First-principles data

Within RPBE, a single Mo adatom on Ru(0001) under 3% of biaxial tension (remark: the same calculation in r2SCAN+rVV10 missed its lab check on metal adatoms) is found to have an energy change on adsorbing an isolated atom on the surface (negative if bound) of -4.989 eV. Within HSE06 on r2SCAN+rVV10 geometries, polar o-Hf0.5Zr0.5O2 with 6.25% of the cations replaced by Sc and 1.56% of the O sites left vacant as compensation (Hf15Zr15Sc2O63 SQS (one configuration), (111) film strained biaxially by +2%, collective polarization reversal, o-t-o path) (remark: not checked against measurements) is found to have a polarisation switching barrier of 35.8 meV per formula unit. a Pd cluster of 3 atoms on the Si(111) surface, each top Si site bearing a single CH3 (without surface reaction) was studied in r2SCAN+rVV10 (remark: this method missed its lab check; may include a change of the surface itself; a lower flat form between the capping groups may have been missed; rests on an intact structure that is metastable against reacting with the surface; the flat form may be barely stable, or a saddle), where its energy of the heaped or upright form less the flat-lying form equals -1.03 eV. Within scalar-relativistic PBE0, a free pair of neutral chromium and molybdenum atoms (state: lowest found, energy reference: free atoms) (remark: not checked against measurements) is found to have an interaction energy at a separation of 0.25 Å of 10315.3 eV, an interaction energy at a separation of 0.3 Å of 6816.4 eV, an interaction energy at a separation of 0.35 Å of 4541.5 eV, an interaction energy at a separation of 0.4 Å of 3159.8 eV, an interaction energy at a separation of 0.45 Å of 2268.8 eV and an interaction energy at a separation of 0.5 Å of 1661.4 eV. An O atom (bonded to 3 In and 1 Zn; 3.58 Å from the defect) at an O vacancy holding two H (charge 0; as two H on metals; the missing O was bonded to 1 In and 3 Zn; nearest metals Zn at 2.1 Å, Zn at 2.1 Å, Zn at 2.3 Å, In at 2.3 Å and Zn at 3.2 Å) in a-InZnO (In:Zn = 1:3) was studied in r²SCAN (remark: such values missed their lab check; a learned potential made the glass), where its C_Q(¹⁷O) equals 3.26 MHz and its η (EFG) equals 0.83. a regular Si-O bond near the interface of monoclinic HfO2(001) on amorphous SiO2 (0.6 Å into the amorphous SiO2 from interface 1, total charge 0, reaction: Si-O + H2 → Si-H + H-O) was studied in r2SCAN+rVV10 (remark: one path at one site in one model; the bonds that change differ from those named; may include a change elsewhere in the stack; not checked against measurements), where its reaction energy (negative = exothermic) equals 1.01 eV. An I atom (bonded to 3 Cu of the surface; one of 4 alike) of reacted SnI4 (split into I2Sn (on Cu) and 2 × I (on Cu)) on pristine Cu(111) (at a coverage of 1.14/nm²) was studied in r2SCAN ΔSCF on r2SCAN+rVV10 geometries (remark: its lab check passed, but had no case like this; other products may be lower), where its binding energy of the I 3d5/2 photoemission line (zero at the Fermi level, calibrated using one measured line) equals 619.42 eV. Within RPBE//r2SCAN+rVV10, initially clean Al(110) after adsorption of 6.7 H atoms per nm² (simulation cell with a 0.90 nm² cross-section parallel to the surface) (remark: a rebuilt layer, which a real surface needn't reach; r2SCAN+rVV10 missed its lab check on level shifts) is found to have a surface work function of 4.49 eV and a work function shift with respect to the unmodified surface of 0.46 eV. An O atom (bonded to 3 In and 1 Zn; 3.33 Å from the defect) at an O vacancy (charge +2; the missing O was bonded to 2 In and 1 Zn; nearest metals In at 2.2 Å, Zn at 2.5 Å, Ga at 2.9 Å, In at 3.4 Å and Zn at 3.5 Å) in melt-quenched amorphous InGaZnO4 (quench rate 3 K/ps) was studied in r²SCAN (remark: such values missed their lab check; a learned potential made the glass), where its C_Q(¹⁷O) equals -3.03 MHz and its η (EFG) equals 0.31. H_i defect in amorphous Ga-Zn oxide, cation ratio Ga:Zn = 1:2 (156-atom cell, configuration 3) was studied in HISS + transition-state theory with r2SCAN prefactors (remark: a learned potential made the glass; the activation energy is too high, to judge by measurements), where its activation energy Ea for diffusion of the defect with charge +1 between 100 and 400 °C equals 1.71 eV and its log10 of the Arrhenius prefactor of the diffusivity in cm²/s for charge +1 between 100 and 400 °C equals 0.0. Dy-doped wurtzite AlN with Dy on 4.17% of cation sites (zero stress, one Al46Dy2N48 special quasirandom structure (SQS), single-domain) was studied in GGA-PBEsol (remark: not checked against measurements), where its stiffness tensor element c11 equals 355 GPa, its stiffness tensor element c12 equals 135 GPa, its stiffness tensor element c13 equals 111 GPa, its stiffness tensor element c33 equals 328 GPa and its stiffness tensor element c44 equals 104 GPa. polar o-Hf0.5Zr0.5O2 with 6.25% of the cations replaced by Y and 1.56% of the O sites left vacant as compensation (uniform cation-plane-crossing switching path through Pbcm (oxygen crosses), (001) film, ε_biax = -3%, one quasirandom Hf15Zr15Y2O63 cell) was studied in LDA (remark: not checked against measurements), where its polarisation switching barrier equals 113.5 meV per formula unit, its E_reversed − E_initial (dopants fixed in place) equals 2.0 meV per formula unit and its half of the polarisation reversal 2P_s along the c-axis equals 67.1 μC/cm2. Within transition-state theory on optB88-vdW//r2SCAN+rVV10, the reaction [C2H3O2]* + AlMe3 → Me* + [C2H3O2]AlMe2* (AlMe3 = trimethylaluminium) at a full inhibitor layer of acetic acid (bound by AcOH → C2H3O2* + ½ H2; 7.4 per nm²) on bare W(110) surface (surface cell area 1.48 nm², p = 10 Pa) (remark: not checked against measurements; from a constrained structure, not a true saddle; the top may be a constrained point on the way into the layer; with estimated vibrations) is found to have an Arrhenius parameter Ea for the rate constant from the adsorbed state at 250 °C of 2.91 eV, a log10[k(250 °C)/s⁻¹] for the adsorbed precursor state reacting of -12.5, a base-10 logarithm of the reverse rate coefficient in s⁻¹ at 250 °C of 5.4 and a log₁₀ of the forward reaction rate per surface site (s⁻¹) at 250 °C, back reaction ignored of -15.3. Within PBE0-D3(BJ)//ωB97X-D3(BJ), the gas-phase dissociative ionization e⁻ + Hf(OMe)4(CO) → Hf(OMe)4 + CO⁺ + 2 e⁻ (remark: not checked against measurements) is found to have a thermodynamic threshold energy at 0 K of 14.08 eV. Within r2SCAN + Landauer transport, S replacing Ti at the (131) twin boundary of C54-type TiSi2 (2.74 solutes/nm², a < b < c setting) (remark: this method missed its lab check on pure metals' clean boundaries; the solute changed the boundary's structure; may not be converged) is found to have a ΔγGB (specific resistance change from the clean GB) of 0.17 fΩ m², a resistance-area product of 2.11 fΩ m², an average reflection probability R of 56.8 % and a ballistic Landauer conductance per unit area of 0.2693 ×10¹⁵ S/m². An In atom (bonded to 6 O; 3.96 Å from the defect) at interstitial H (charge -1; as a hydroxyl; nearest metals Zn at 2.3 Å, Zn at 2.3 Å, In at 2.5 Å, Zn at 2.6 Å and Zn at 2.6 Å) in a-InZnO (In:Zn = 1:5) was studied in r²SCAN (remark: not checked against measurements; a learned potential made the glass; it may ionize in a larger cell; metals trap two of the electrons, and in HSE06 such forms are almost never as stable as charge +1; includes a lasting rearrangement of the glass; without the cell's charged background, about 0.2 eV higher per unit of positive charge; with the core hole its sign may differ), where its In 1s XPS binding energy shift (initial-state approximation) referenced to the mean of all In sites in the defect-free film equals 0.07 eV and its initial-state In 1s core-level binding energy shift relative to the same atom in the defect-free structure equals 0.00 eV. Within rev-vdW-DF2, SiHCl2/IrSi(011), Si-terminated, axes b < a < c (remark: this method missed its lab check; some starts fell apart, so it may be short-lived) is found to have a ΔE_form with HCl, SiH4 and H2 gases as the energy reference of -3.30 eV. Within B3LYP-D4/C-PCM, the intermediate in the aqueous cleavage of the Ga-N bond of Ga(OH)2(H2O)-NHGa(OH)2(H2O) (a cluster model of GaN) by NH3 (3 further explicit waters, etchant at 1 mol/L, a path on which the metal first binds the new group; at this point: with the bond whole and a new group other than water on the metal) is found to have a distance between the central Ga and the leaving N of 1.951 angstrom. Within ωB97M-V//r2SCAN+rVV10, the etch step *Hf + *OH + HF(g) + H2O(g) → *Hf-F + H2O(g) + H2O(g) (HF turning OH into H2O, with H2O as the proton's relay) on amorphous HfO2 (6.7 OH/nm²) (simulation cell with a 1.19 nm² cross-section parallel to the surface) (remark: not checked against measurements; one patch of a glass that a learned potential made; the barrier may be largely the molecule's release from another site) is found to have an E(TS) − E(adsorbed state) of 0.49 eV, a transition-state energy vs. reactants at infinite separation of -1.11 eV and a reverse activation barrier relative to the adsorbed products of 0.58 eV. Within DD-PBE0, H_i defect in amorphous In-Ga-Zn oxide, cation ratio In:Ga:Zn = 2:1:3 (averaged over sites) (remark: a learned potential made the glass; not checked against measurements; some of its traps are shallow in r2SCAN, and may ionise in a larger cell) is found to have an E(OH beside 2 trapped e⁻) − E(hydride) at charge -1 of -0.49 eV. A Si atom (bonded to 2 O at 1.64 to 1.68 Å, 1 N at 1.76 Å and 1 C at 1.92 Å; 1.8 Å from the defect's centre; 2.2 Å into the amorphous SiO2 from the interface at the Si face (0001) of 4H-SiC) at an O vacancy (charge +2; 2.0 Å into the amorphous SiO2 from the interface at the Si face (0001) of 4H-SiC) in a stack of nitrided SiO2 on the polar faces of 4H-SiC was studied in r2SCAN ΔSCF on HSE06 geometries (remark: atoms' shifts narrowly missed their lab check; one small model of the interface; atoms move off their sites; the frozen core made Si's shifts 12% too large in test molecules; includes this model's interface dipole), where its Si 2p core-level shift relative to the mean binding energy inside defect-free 4H-SiC equals 2.13 eV. a free-standing (111) film of 5 cation layers cut from cubic (Fm-3m) ZrO2 (at -3% biaxial strain, bare, held to its symmetry) was studied in r2SCAN on r2SCAN+rVV10 geometries (remark: not checked against measurements), where its ΔE_bulk of the parent crystal at the same strain vs. the strain-free m-phase (P21/c) equals 236.3 meV per cation. Within transition-state theory on rev-vdW-DF2//r2SCAN+rVV10, the reaction phenol → OPh* + H* (by O-H scission, with the H going to the surface's N) on clean TiN(100) surface (surface cell area 1.16 nm², p = 10 Pa) (remark: this method missed its lab check on sticking probabilities) is found to have an Arrhenius parameter Ea for the rate constant from the adsorbed state at 250 °C of 0.04 eV, a log10[k(250 °C)/s⁻¹] for the adsorbed precursor state reacting of 12.2, a base-10 logarithm of the reverse rate coefficient in s⁻¹ at 250 °C of 10.4 and a log₁₀ of the forward reaction rate per surface site (s⁻¹) at 250 °C, back reaction ignored of 4.4. An interstitial molybdenum atom in rhombohedral antimony tritelluride in R-3m was studied in r2SCAN+rVV10, where its Bader charge of the Mo atom in charge state +2 equals 0.77 e and its Bader charge of the Mo atom in charge state 0 equals 0.51 e.